Calculated properties

the NiSb2 (101)/CuInO2 (01-12) interface was studied in r2SCAN+rVV10 (remark: this method failed a lab check: work of separation), where its ideal work of separation (W_sep) equals 0.86 J m-2.
Within r2SCAN+rVV10, the Cr (110)/B2O3 (01−11) interface (remark: this method failed a lab check: a work of adhesion's change between two substrates) is found to have a separation work of 0.77 J m-2, an effective work of adhesion min(W_sep, 2γ_metal) of 0.77 J m-2 and an equilibrium wetting angle θeq of 139 deg.
Within r2SCAN+rVV10, the Co2B (101)/BAs (110) interface (remark: this method failed a lab check: work of separation) is found to have an ideal work of separation (W_sep) of 2.51 J m-2.
Within r2SCAN+rVV10, the Co2MnSi (110)/Ir (110) interface is found to have an ideal work of separation (W_sep) of 5.25 J m-2, a minimum distance across the interface d_min of 2.45 Å and a contact potential difference V_CPD of -0.31 eV.
the Cr (110)/Pd2Si (11−21) interface was studied in r2SCAN+rVV10, where its separation work equals 3.56 J m-2, its effective work of adhesion min(W_sep, 2γ_metal) equals 3.56 J m-2 and its interfacial distance equals 1.92 Å.
the CoSi (100)/FeAs2 (101) interface was studied in r2SCAN+rVV10 (remark: this method failed a lab check: work of separation), where its ideal work of separation (W_sep) equals 3.00 J m-2.
Fm-3m TiC(100) on P-1 In4Sn3O12(01-1) was studied in r2SCAN+rVV10 (remark: this method failed a lab check: work of separation), where its ideal work of separation (W_sep) equals 1.54 J m-2.
Within r2SCAN+rVV10, P-3m1 La2O2S(01-11) on I4mm BaSrTi2O6(110) [perovskite (100)] is found to have an ideal work of separation (W_sep) of 1.32 J m-2, a minimum distance across the interface d_min of 1.87 Å and an interfacial dipole energy of -0.43 eV.
Within r2SCAN+rVV10, the Ag2GeS3 (100)/CaSO4 (100) interface is found to have an ideal work of separation (W_sep) of 0.26 J m-2, a minimum distance across the interface d_min of 2.74 Å and an interfacial dipole energy of 0.09 eV.
Within r2SCAN+rVV10, the CaMg2Sb2 (0001)/Ag2ZnSnS4 (001) interface is found to have an ideal work of separation (W_sep) of 0.97 J m-2, a minimum distance across the interface d_min of 2.48 Å and an interfacial dipole energy of -0.69 eV.
the CdTe (110)/Er2O2Se (0001) interface was studied in r2SCAN+rVV10, where its ideal work of separation (W_sep) equals 0.34 J m-2, its minimum distance across the interface d_min equals 2.36 Å and its interfacial dipole energy equals 0.39 eV.
Within r2SCAN+rVV10, P42/mnm TiO2(100) on Cmce LaOS(201) is found to have an ideal work of separation (W_sep) of 1.02 J m-2, a minimum distance across the interface d_min of 1.78 Å and an interfacial dipole energy of 1.72 eV.
Within r2SCAN+rVV10, the Ni3P (110)/ThOS (001) interface (remark: this method failed a lab check: work of separation) is found to have an ideal work of separation (W_sep) of 1.32 J m-2.
the CaS (100)/CaTe (100) interface was studied in r2SCAN+rVV10, where its ideal work of separation (W_sep) equals 0.36 J m-2, its minimum distance across the interface d_min equals 2.94 Å and its interfacial dipole energy equals -0.19 eV.
the triclinic HfZrO4 (110) [baddeleyite (110)]/LiNbO3 (11-20) interface was studied in r2SCAN+rVV10, where its ideal work of separation (W_sep) equals 2.08 J m-2, its minimum distance across the interface d_min equals 2.01 Å and its interfacial dipole energy equals -0.70 eV.
the TmN (100)/Cu2HgSiTe4 (110) interface was studied in r2SCAN+rVV10, where its ideal work of separation (W_sep) equals 0.93 J m-2, its minimum distance across the interface d_min equals 1.88 Å and its interfacial dipole energy equals -2.20 eV.
Within r2SCAN+rVV10, Fm-3m TiC(100) on P-3m1 TiSe2(0001) is found to have an ideal work of separation (W_sep) of 0.69 J m-2, a minimum distance across the interface d_min of 2.79 Å and a contact potential difference V_CPD of -0.86 eV.
Within r2SCAN+rVV10, the PrPt2 (111)/Ni2Si (001) interface is found to have an ideal work of separation (W_sep) of 3.45 J m-2, a minimum distance across the interface d_min of 2.37 Å and a contact potential difference V_CPD of -0.97 eV.
the Pt (111)/Ta2C (01−11) interface was studied in r2SCAN+rVV10 (remark: this method failed its lab check), where its separation work equals 4.80 J m-2, its effective work of adhesion min(W_sep, 2γ_metal) equals 4.20 J m-2 and its equilibrium wetting angle θeq equals 0 deg.
Within r2SCAN+rVV10, the AuSn4 (001)/CoB (001) interface is found to have an ideal work of separation (W_sep) of 2.55 J m-2, a minimum distance across the interface d_min of 2.19 Å and a contact potential difference V_CPD of -0.99 eV.
P63mc ZnO(0001)A on P-3m1 Sm2O2S(0001) was studied in r2SCAN+rVV10, where its ideal work of separation (W_sep) equals 1.89 J m-2, its minimum distance across the interface d_min equals 2.00 Å and its interfacial dipole energy equals 1.04 eV.
Within r2SCAN+rVV10, the YAg (100)/Hf2N2S (01-11) interface (remark: this method failed a lab check: work of separation) is found to have an ideal work of separation (W_sep) of 2.15 J m-2.
Within r2SCAN+rVV10, the WN (10-10)/cubic GaN (100) interface (remark: this method failed a lab check: work of separation) is found to have an ideal work of separation (W_sep) of 3.06 J m-2.
the TeO2 (110)/CaF2 (111) interface was studied in r2SCAN+rVV10, where its ideal work of separation (W_sep) equals 0.35 J m-2, its minimum distance across the interface d_min equals 2.41 Å and its interfacial dipole energy equals -0.70 eV.